{"compound": "CHCHCHC adsorbed on Ru(0001) with an O precoverage of 11.8 nm⁻²", "system": "lateral cell area: 1.02 nm²", "method": "RPBE//rev-vdW-DF2", "remark": "the same calculation in rev-vdW-DF2 missed its lab check on clean surfaces", "formation energy w.r.t. CH4(g) + H2(g) [eV]": 7.20, "adsorption energy difference from the bare surface (positive if weaker) [eV]": 2.63}